{"compound": "excess hydrogen atom in a-Ta₅₀N₃₂O₁₈", "system": "one cell, ground-state site, nearby Ta at 2.00, 2.03 and 2.03 Å", "method": "DFT-r2SCAN", "remark": "a learned potential made the glass", "q_Bader(H) [e]": -0.49, "approximate partial atomic volume of hydrogen [Å³]": 1.3, "largest displacement of any host atom (here N) [Å]": 0.06}
{"compound": "amorphous 2:1:1 indium-gallium-zinc oxide", "system": "In atom (bonded to 6 O; 2.61 Å from the defect) at interstitial H (charge -1; as a hydroxyl; nearest metals In at 2.6 Å, In at 2.6 Å, Ga at 2.6 Å, In at 3.0 Å and In at 3.1 Å)", "method": "HSE06 on r²SCAN geometries", "remark": "such values missed their lab check, which had only other elements; a learned potential made the glass; it may ionize in a larger cell; metals trap two of the electrons, and in HSE06 such forms are almost never as stable as charge +1; includes a lasting rearrangement of the glass", "QCC C_Q for In-115 [MHz]": 205}
{"compound": "Σ13 (510)[001] symmetric tilt grain boundary in C11b WSi2", "method": "DFT-r2SCAN", "remark": "not checked against measurements", "work of separation (W_sep) [J/m2]": 3.99}
{"compound": "Si at the (10-13)[1-210] symmetric tilt boundary in hexagonal close-packed Ru", "system": "dopant on Ru site, 4.5 dopant atoms/nm²", "method": "DFT-r2SCAN", "smallest distance between an silicon atom and any ruthenium atom [Å]": 2.43, "shortest silicon-silicon distance [Å]": 2.70, "Q_Bader of solute Si [e]": 0.44, "increase in normal expansion over the pure, solute-free grain boundary [Å]": -0.08}